methylated amorphous SiO2 with 2.8 Si-CH3/nm² and 1.4 OH/nm² (model of SiOCH), pyrrole adsorbed, cell footprint 1.45 nm², gas pressure set to 10 Pa | transition-state theory on rev-vdW-DF2//r2SCAN+rVV10 (remark: not checked against measurements; one patch of a glass that a learned potential made; the slab may have a lower form) | log10 of the fractional coverage of physisorbed or chemisorbed intact molecules in equilibrium with the gas at 250 °C, not counting reactions: -6.7
bare W(110) slab, (cyclopentadienyl)tris(dimethylamido)hafnium adsorbed on a full inhibitor layer of C6H6 (bound by C6H6 → C6H5* + ½ H2; 2.7 per nm²), cell footprint 1.48 nm², gas pressure set to 10 Pa | transition-state theory on optB88-vdW//r2SCAN+rVV10 (remark: not checked against measurements; with estimated vibrations) | log10 of the fractional coverage of physisorbed or chemisorbed intact molecules in equilibrium with the gas at 250 °C, not counting reactions: -6.0
amorphous Si3N4, surface groups: 4.3 NH2/nm² + 4.3 NH/nm², MoF6 adsorbed, cell footprint 1.16 nm², gas pressure set to 10 Pa | transition-state theory on optB88-vdW//r2SCAN+rVV10 (remark: not checked against measurements; one patch of a glass that a learned potential made; the slab has a lower form) | log10 of the fractional coverage of physisorbed or chemisorbed intact molecules in equilibrium with the gas at 250 °C, not counting reactions: -3.7
amorphous Al2O3 with 7.2×10¹⁴ OH/cm², 1,3-diisopropylimidazol-2-ylidene adsorbed, cell footprint 2.22 nm², gas pressure set to 10 Pa | transition-state theory on HSE06-D3(BJ)//r2SCAN+rVV10 (remark: not checked against measurements; one patch of a glass that a learned potential made; the slab has a lower form) | log10 of the fractional coverage of physisorbed or chemisorbed intact molecules in equilibrium with the gas at 250 °C, not counting reactions: 0.0